Computed values

We ran GGA-PBEsol on Zr5Zn (P4/mmm) and found that its lowest optical-branch frequency at the BZ center (negative for an imaginary mode) is 62.83 cm⁻¹.

We ran r2SCAN meta-GGA on Mg2CoZn2Cd (C2/m) and found that its lowest optical-branch frequency at the BZ center (negative for an imaginary mode) is 57.60 cm⁻¹.

When rock salt stannous telluride (Fm-3m) (under uniaxial strain of +3% in the [110] direction) is calculated with GGA-PBEsol (remark: doubtful: the k-mesh, or the interpolation on it, may be too coarse), the lowest optical-branch frequency at the BZ center (negative for an imaginary mode) is -27.01 cm⁻¹.

We ran SevenNet-0 (machine-learned potential) on Co8N (Fm-3m) and found that its lowest optical-branch frequency at the BZ center (negative for an imaginary mode) is 119.0 cm⁻¹.

When SnHf3CGe3 (P3m1) is calculated with GGA-PBEsol (remark: doubtful: it relaxed to a cell whose proportions differ from the given one's by over 8%), the lowest optical-branch frequency at the BZ center (negative for an imaginary mode) is -43.91 cm⁻¹.

We ran vdW-DF-cx on MgAuZn2 (P4/mmm) and found that its lowest optical-branch frequency at the BZ center (negative for an imaginary mode) is 109.4 cm⁻¹.

When KNa2AuSe2 (Pnnm) is calculated with r2SCAN meta-GGA, the lowest optical-branch frequency at the BZ center (negative for an imaginary mode) is 37.35 cm⁻¹, the average high-frequency dielectric constant is 4.259 and the zero-frequency electronic refractive index (directional average) is 2.064.

We ran SevenNet-l3i5 (machine-learned potential) on CsAg2YCl6 (R-3) and found that its lowest optical-branch frequency at the BZ center (negative for an imaginary mode) is 28.74 cm⁻¹.

We ran PET-MAD-S 1.6 (machine-learned potential) on MgZnSi2Sb4 (I-4) and found that its lowest optical-branch frequency at the BZ center (negative for an imaginary mode) is 57.68 cm⁻¹.

We ran PET-OMat-S (machine-learned potential) on MgIr3 (Imm2) (-0.75% biaxial strain in the (001) plane) and found that its lowest optical-branch frequency at the BZ center (negative for an imaginary mode) is 121.7 cm⁻¹.

We ran PET-MAD-S 1.6 (machine-learned potential) on La2TlTe (Cmcm) and found that its lowest optical-branch frequency at the BZ center (negative for an imaginary mode) is 34.25 cm⁻¹.

We ran GGA-PBEsol on BaTiAs2 (P6_3/mmc) (at the lattice parameters of BaHfAs2) and found that its lowest optical-branch frequency at the BZ center (negative for an imaginary mode) is 58.99 cm⁻¹.